First-principles data

PBEsol predicts that P replacing C (PC) in NbZrCN [P4/mmm] (under +3.6% of biaxial strain in the (001) plane (on the ordered crystal's own axes), 1 in 8) has an energy of substitution of 0.30 eV.
PET-OMat-S (machine-learned potential) gives Zn substituting for In (next to 3 As and 1 P) in InGaPAs [P3m1] (1 in 8) an energy of substitution of 0.01 eV.
r2SCAN+rVV10 gives Sc replacing Al (ScAl) in 2H-AlN (1 in 18) (remark: doubtful: it includes the strain energy of another functional's geometry) an energy of substitution of 0.22 eV.
PBE predicts that Cl replacing C (ClC) in Zr5C2N3 [R-3m] (1 in 8) has an energy of substitution of 1.89 eV.
WC gives Ga replacing Hg (GaHg) (site 1 of 4) in ordered Cd0.25Hg0.75Te [Pmm2] (1 in 12) (remark: doubtful: it includes the strain energy of another functional's geometry) an energy of substitution of 0.02 eV.
MACE-MPA-0 (machine-learned potential) predicts that Au replacing Cu (AuCu) in SnCuO2 [P4mm] (1 in 8) (remark: doubtful: it includes the strain energy of another functional's geometry) has an energy of substitution of 1.48 eV.
rSCAN gives Hf replacing Ta (HfTa) in NbTaO5 [P2/m] (1 in 4) (remark: doubtful: it includes the strain energy of another functional's geometry) an energy of substitution of 0.39 eV.
PET-MAD-S 1.6+D3(BJ) (machine-learned potential) gives As replacing Se (AsSe) (next to 2 Pt and 1 Sn) in PtSnS2Se2 [Pm] (1 in 8) (remark: doubtful: it relaxed to a cell whose proportions differ from the given one's by over 8%) an energy of substitution of 0.77 eV.